DFT results

one excess Sb atom in hydrogenated a-Si with 10% H, charge state -1, ground-state site in each structural model, averaged over models; r2SCAN (remark: this method missed its lab check; a learned potential made the glass); separation of the antimony atom from its closest neighbor: 2.55 Å